According to GGA-PBE, CoPdGe2 (Pmn21, no. 31) (uniaxial [100] strain of +3%) has an electronic density of states near the Fermi level (within about 0.2 eV) of 0.335 states/eV per atom.
At the MACE-MPA-0 (machine-learned potential) level, Co3LaB (Pm-3m, no. 221) shows a softest optical mode frequency at q = 0 (negative if unstable) of 92.37 1/cm.
According to r²SCAN, zinc-blende GaAs (F-43m) has a calculated Eg^dir of 0.959 eV. Measurements on it find a band gap of 1.43 eV (zincblende).
According to PBE+U, FeSO3F (P21/c, no. 14) has an atomic volume of 13 Å³/atom.
At the PET-OMat-S (machine-learned potential) level, TaSi2C3 (I-4m2, no. 119) shows a single-crystal elastic constant C44 of 55.72 GPa, a Hill-averaged Poisson ratio of 0.330, a polycrystalline P-wave velocity of 6.787 km/s, a polycrystalline transverse sound velocity of 3.422 km/s and a Debye characteristic temperature from elastic data of 502.8 K.
According to PET-OMat-S (machine-learned potential), ordered Mg0.5Zn0.5In2O4 (F-43m, no. 216) ((001) plane strained biaxially by -1%) has an atomic volume of 13 Å³/atom.
According to PBE+U, Gd2O2Se (P-3m1, no. 164) (uniaxial [0001] strain of +1.5%) has a net magnetic moment μ of 2.8 μB per atom.
At the GGA-PBEsol level, ordered Ta1.5Nb0.5O5 (Amm2, no. 38) shows a longest Ta–neighbour distance in the first coordination sphere of 1.987 Å.